Computed values

Within r²SCAN with HSE06 band edges, interstitial H in 2H-BaNiO3 (P63/mmc) (in the growth that favours it most) is found to have an E$_{f}$(q = +1, E$_{F}$ = E$_{VBM}$) of -1.34 eV.
A native K interstitial in K$_{2}$UO$_{4}$ (I4/mmm) (defect formation energy minimized over growth conditions) was studied in r²SCAN with HSE06 band edges, where its E$_{f}$(q = 0, E$_{F}$ = E$_{VBM}$) equals 0.51 eV.
Mg on the Cu site in AgCu$_{2}$NbSe$_{4}$ (P$\bar{4}$2m) (defect formation energy minimized over growth conditions) was studied in r²SCAN+rVV10 with HSE06 band edges (remark: further charges may be stable), where its E$_{f}$(q = -1, E$_{F}$ = E$_{VBM}$) equals 3.92 eV.
A native Hg interstitial in ordered Mg$_{0.25}$Hg$_{0.75}$Se (P$\bar{4}$3m) (defect formation energy minimized over growth conditions) was studied in r²SCAN+rVV10 with HSE06 band edges (remark: further charges may be stable), where its E$_{f}$(q = +2, E$_{F}$ = E$_{VBM}$) equals -0.71 eV, its E$_{f}$(q = +1, E$_{F}$ = E$_{VBM}$) equals 0.04 eV and its E$_{f}$(q = 0, E$_{F}$ = E$_{VBM}$) equals 0.80 eV.
Within r²SCAN with HSE06 band edges, a native Sn interstitial in chalcopyrite BeSnP$_{2}$ (defect formation energy minimized over growth conditions) (remark: further charges may be stable) is found to have an E$_{f}$(q = +4, E$_{F}$ = E$_{VBM}$) of 2.95 eV, an E$_{f}$(q = +3, E$_{F}$ = E$_{VBM}$) of 2.71 eV and an E$_{f}$(q = +2, E$_{F}$ = E$_{VBM}$) of 3.13 eV.
Within r²SCAN with HSE06 band edges, Ba on the Pt site in Ba$_{2}$PtZrO$_{6}$ (Fm$\bar{3}$m) (defect formation energy minimized over growth conditions) (remark: further charges may be stable) is found to have an E$_{f}$(q = -1, E$_{F}$ = E$_{VBM}$) of 6.90 eV and an E$_{f}$(q = -2, E$_{F}$ = E$_{VBM}$) of 7.79 eV.
Within r²SCAN+rVV10 with HSE06 band edges, Ce on V's site in V2O5 (Pnma) (site 4c at 0.07 0.25 0.11, in equilibrium with the phases into which the crystal would decompose) is found to have an E$_{f}$(q = 0, E$_{F}$ = E$_{VBM}$) of 3.51 eV and an E$_{f}$(q = -1, E$_{F}$ = E$_{VBM}$) of 5.34 eV.
Within r²SCAN with HSE06 band edges, La on the Ba site in Ba$_{4}$Nb$_{2}$O$_{9}$ (P6$_{3}$/m) (2b site (0, 0, 0), under growth conditions most favorable to the defect) is found to have an E$_{f}$(q = +1, E$_{F}$ = E$_{VBM}$) of -3.29 eV, an E$_{f}$(q = 0, E$_{F}$ = E$_{VBM}$) of 1.09 eV, an E$_{f}$(q = -1, E$_{F}$ = E$_{VBM}$) of 5.79 eV and an E$_{f}$(q = -2, E$_{F}$ = E$_{VBM}$) of 10.29 eV.